Ca₃In₂Al (Cmmm) by r2SCAN+rVV10 => formation energy from the elements -0.45 eV/atom
Hf₂MnRh (P4/mmm) by rSCAN => formation energy from the elements -0.58 eV/atom
CsK₂In₂I₅ (C2/m) by PET-MAD-S 1.6 (machine-learned potential) => formation energy from the elements -1.35 eV/atom
TlCdBiCl₆ (P312) by DFT (LDA) => formation energy from the elements -1.16 eV/atom
Sn₄Ge₃Pb₃ (R3m) by vdW-DF3-opt1 (remark: doubtful: it includes the strain energy of another functional's geometry) => formation energy from the elements 0.17 eV/atom
ordered RbTa₀.₇₅Nb₀.₂₅O₃ (Im-3m) by DFT-r2SCAN => formation energy from the elements -2.79 eV/atom
Al4Se3S2 (C2/m) by DFT (LDA) => formation energy from the elements -0.84 eV/atom
GaBiTeSe (Cm) by DFT-PBEsol => formation energy from the elements -0.26 eV/atom